Calculated properties

Si2H6 on the (101) face of low-cristobalite SiO2 bearing 4.9 single silanol groups per nm², coverage 0.61 per nm², intact by rev-vdW-DF2//r2SCAN+rVV10 (remark: the same calculation in r2SCAN+rVV10 missed its lab check) -> ΔE_ads (negative means binding) -0.31 eV